DFT-PBEsol gives cubic Co3MoN4 [P-43m, #215] a bulk modulus of 259 GPa.
DFT (r2SCAN) predicts that trigonal In2Ga4O9 [P-3c1, #165] has a density of 6.80 g/cm³, an energy above competing phases of 51 meV/atom and a cohesive energy of 4.74 eV/atom.
DFT (r2SCAN) predicts that the (11-20) hexagonal HfNbMn3Ga surface [P6_3mc, #186] has a surface energy of 2.06 J/m².
DFT (r2SCAN) gives tetragonal FeRhAl2 [P4/mmm, #123] (spin-paired calculation) a volume of 12.3 Å³ per atom.
DFT (r2SCAN) gives tetragonal SrCoPd [P4mm, #99] a density of 6.86 g/cm³, an energy above competing phases of 88 meV/atom, a cohesive energy of 3.86 eV/atom and a states at Fermi level of 0.44 per eV per atom.
r²SCAN+rVV10 predicts that Sb2Si3S6 [I-43m] has a density of 3.26 g/cm³, an energy above competing phases of 104 meV/atom and a cohesive energy of 4.01 eV/atom.
DFT (r2SCAN) predicts that monoclinic In2Cr2O7 [Cc, #9] has a bulk modulus of 178 GPa.
PBEsol+DMFT at 600 K with a fixed double counting, paramagnetic gives orthorhombic LiCa5CoPd3N2 [Pmm2, #25] (double counting: fixed, bands: pbesol, kelvin: 600) a paramagnet's gap by DMFT of 0.0 eV, a mass enhancement by DMFT of 3.11, an electronic heat capacity coefficient γ by DMFT, per formula unit of 41.8 mJ/(mol K²), a paramagnet's largest lasting local moment along one axis by DMFT of 1.24 μB and a largest instantaneous local moment along one axis by DMFT of 1.72 μB.
r²SCAN+U+rVV10 predicts that olivine MgMnSiO4 has a density of 3.71 g/cm³ and an energy above competing phases of -4 meV/atom.
DFT (r2SCAN) predicts that trigonal CaCo3Cu5 [P3m1, #156] has a volume of 13.3 Å³ per atom.
DFT (r2SCAN) gives trigonal Bi2O3 [P3_221, #154] an electronic permittivity by r2SCAN of 4.21.
DFT (r2SCAN) gives monoclinic CaAuInO4 [C2/c, #15] a density of 7.16 g/cm³ and a cohesive energy of 4.38 eV/atom.
DFT (r2SCAN) gives hexagonal WGaSi [P6_122, #178] a net magnetic moment of 0.00 μB per atom.
r²SCAN+rVV10 predicts that the (10-11) surface of Cs2Ga6Ge3Te14 [P-3m1] has a surface energy of 0.42 J/m².
DFT (r2SCAN) gives cubic ordered Mg0.25Zn0.75S [P-43m, #215] a shear modulus of 30 GPa and a Young's modulus of 80 GPa.
r²SCAN+rVV10 predicts that TiRuS3 [Pna21] has a theoretical least direct gap of 0.62 eV.
DFT (r2SCAN) predicts that ErZrSbO5 [P2/c] has a formation energy of -3.10 eV per atom.
DFT (r2SCAN) gives monoclinic K3CoTa4Si2O17 [C2/m, #12] a net magnetic moment of 0.00 μB per atom.
r²SCAN+U predicts that MnInMoO4 [Imma] has a shear modulus of 41 GPa and a Young's modulus of 115 GPa.
DFT (r2SCAN) gives TiCrB4 [P6/mmm] a bulk modulus of 247 GPa.
DFT (r2SCAN) predicts that tetragonal CuSc2O4 [P4/mmm, #123] has a largest atomic moment of 0.41 μB, a magnetisation of 0.00 T, a size of the spin polarisation at Fermi level of 0.00 % and a lead of parallel spins over the best other order of -7 meV per magnetic atom.
r²SCAN+rVV10 predicts that tetragonal YTe2 [P4/nmm, #129] (spin-paired calculation) has a formation energy of -1.38 eV per atom.
DFT (r2SCAN) gives monoclinic Mn3CH [C2, #5] a theoretical band gap of 0.00 eV.
r²SCAN+rVV10 predicts that monoclinic FeCrTe5 [P2_1/c, #14] has a density of 6.72 g/cm³, an energy above competing phases of 32 meV/atom, a cohesive energy of 3.20 eV/atom and a states at Fermi level of 0.09 per eV per atom.
r²SCAN+rVV10 gives K2ZnSn [P63/mmc] a bulk modulus of 15 GPa.
DFT (r2SCAN) predicts that tetragonal La2CoBi4 [P-4m2, #115] has a volume of 30.2 Å³ per atom.
r²SCAN+rVV10 predicts that tetragonal Ba2Mn2Be2As2Te3 [I-4m2, #119] has a volume of 25.2 Å³ per atom.
r²SCAN+rVV10 predicts that orthorhombic Rb2SnO2S [Cmcm, #63] has a volume of 22.0 Å³ per atom.
DFT (r2SCAN) gives rhombohedral ScHfPt6 [R-3m, #166] a shear modulus of 108 GPa and a Young's modulus of 280 GPa.
r²SCAN+rVV10 predicts that orthorhombic BiPtGaSe4 [Pnma, #62] (spin-paired calculation) has a density of 7.31 g/cm³ and a cohesive energy of 3.71 eV/atom.
r²SCAN+rVV10 predicts that BiAl3O6 [P-3] has a theoretical band gap of 3.35 eV.
r²SCAN+rVV10 gives monoclinic ordered Mg0.25Hg0.75O [C2, #5] a density of 9.86 g/cm³, an energy above competing phases of 21 meV/atom and a cohesive energy of 3.00 eV/atom.